DFT results

At the r2SCAN+rVV10 level, the rubidium mercury gold selenide RbHgAuSe2 (space group No. 13) shows an electron density of states mass of 0.43 m_e, an effective density of conduction states at 300 K of 7.1e+18 per cm³, a distance to the next conduction band of 0.18 eV, a hole mass of 0.68 m_e, a hole density of states mass of 0.72 m_e and an effective density of valence states at 300 K of 1.5e+19 per cm³.
According to r2SCAN+rVV10, AuRb2S4Sb (space group No. 57) has an electron density of states mass of 0.74 m_e, an effective density of conduction states at 300 K of 1.6e+19 per cm³, a distance to the next conduction band of 0.00 eV, a hole mass of 0.88 m_e, a hole density of states mass of 2.4 m_e and an effective density of valence states at 300 K of 9.6e+19 per cm³.
According to r2SCAN+U, the tantalum vanadium oxide TaVO4 (space group No. 13) has an electron density of states mass of 5.1 m_e, an effective density of conduction states at 300 K of 2.9e+20 per cm³, a distance to the next conduction band of its spin of 0.00 eV, a hole mass of 7.4 m_e, a hole density of states mass of 8.8 m_e and an effective density of valence states at 300 K of 6.6e+20 per cm³.
According to r2SCAN, B5BaF3O7 (space group No. 36) has an electron density of states mass of 0.64 m_e, an effective density of conduction states at 300 K of 1.3e+19 per cm³, a distance to the next conduction band of 0.72 eV, a hole mass of 5.9 m_e, a hole density of states mass of 9.5 m_e and an effective density of valence states at 300 K of 7.4e+20 per cm³.
At the r2SCAN+rVV10 level, C11H19NO4 (space group No. 1) shows an electron density of states mass of 5.7 m_e, an effective density of conduction states at 300 K of 3.4e+20 per cm³, a distance to the next conduction band of 0.74 eV, a hole mass of 15 m_e, a hole density of states mass of 14 m_e and an effective density of valence states at 300 K of 1.3e+21 per cm³.
At the r2SCAN+U level, the bismuth nickel scandium oxide BiNiSc2O6 (space group No. 146) shows an electron density of states mass of 2.1 m_e, an effective density of conduction states at 300 K of 7.6e+19 per cm³, a distance to the next conduction band of its spin of 2.78 eV, a hole mass of 14 m_e, a hole density of states mass of 22 m_e and an effective density of valence states at 300 K of 2.6e+21 per cm³.
According to r2SCAN+U, the calcium vanadium oxide CaV5O7 (space group No. 14) has an electron density of states mass of 11 m_e, an effective density of conduction states at 300 K of 8.6e+20 per cm³, a distance to the next conduction band of its spin of 0.00 eV, a hole mass of 4.5 m_e, a hole density of states mass of 12 m_e and an effective density of valence states at 300 K of 1.1e+21 per cm³.
According to r2SCAN+rVV10, C22H18N4O2S2 (space group No. 2) has an electron density of states mass of 4.1 m_e, an effective density of conduction states at 300 K of 2.1e+20 per cm³, a distance to the next conduction band of 0.86 eV, a hole mass of 5.5 m_e, a hole density of states mass of 10 m_e and an effective density of valence states at 300 K of 7.9e+20 per cm³.
According to r2SCAN, KIr(HF2)F4 (space group P1) has an electron density of states mass of 16 m_e, an effective density of conduction states at 300 K of 1.6e+21 per cm³, a distance to the next conduction band of its spin of 2.10 eV, a distance to the conduction bottom of the other spin of 1.72 eV, a hole mass of 13 m_e and a hole density of states mass of 16 m_e.
At the r2SCAN level, Tl3Ca2SbO6 (space group C2/m) shows an electron density of states mass of 0.37 m_e, an effective density of conduction states at 300 K of 5.7e+18 per cm³, a distance to the next conduction band of 2.66 eV, a hole mass of 1.1 m_e, a hole density of states mass of 2.4 m_e and an effective density of valence states at 300 K of 9.5e+19 per cm³.
At the r2SCAN+rVV10 level, Rb2SrI3Br (space group Immm) shows an electron density of states mass of 0.37 m_e, an effective density of conduction states at 300 K of 5.6e+18 per cm³, a distance to the next conduction band of 0.35 eV, a hole mass of 2.8 m_e, a hole density of states mass of 4.6 m_e and an effective density of valence states at 300 K of 2.5e+20 per cm³.
According to r2SCAN, the calcium hafnium tin nitride Ca2HfSnN4 (space group No. 10) has an electron density of states mass of 0.47 m_e, an effective density of conduction states at 300 K of 8e+18 per cm³, a distance to the next conduction band of 0.26 eV, a hole mass of 0.60 m_e, a hole density of states mass of 0.92 m_e and an effective density of valence states at 300 K of 2.2e+19 per cm³.
According to r2SCAN+rVV10, the lithium calcium neptunium selenide LiCa2NpSe4 (space group No. 10) has an electron density of states mass of 0.31 m_e, an effective density of conduction states at 300 K of 4.4e+18 per cm³, a distance to the next conduction band of its spin of 1.14 eV, a distance to the conduction bottom of the other spin of 0.46 eV, a hole mass of 0.53 m_e and a hole density of states mass of 1.5 m_e.
According to r2SCAN+rVV10, BrClIK3 (space group No. 11) has an electron density of states mass of 0.40 m_e, an effective density of conduction states at 300 K of 6.3e+18 per cm³, a distance to the next conduction band of 1.15 eV, a hole mass of 1.7 m_e, a hole density of states mass of 3.8 m_e and an effective density of valence states at 300 K of 1.8e+20 per cm³.
According to r2SCAN, CdN2Si (space group No. 122) has an electron density of states mass of 0.32 m_e, an effective density of conduction states at 300 K of 4.6e+18 per cm³, a distance to the next conduction band of 1.44 eV, a hole mass of 1.2 m_e, a hole density of states mass of 2.8 m_e and an effective density of valence states at 300 K of 1.2e+20 per cm³.
At the r2SCAN+U level, K3Cr3TiO8 (space group R-3m) shows an electron density of states mass of 2.7 m_e, an effective density of conduction states at 300 K of 1.1e+20 per cm³, a distance to the next conduction band of its spin of 0.05 eV, a hole mass of 6.8 m_e, a hole density of states mass of 11 m_e and an effective density of valence states at 300 K of 8.9e+20 per cm³.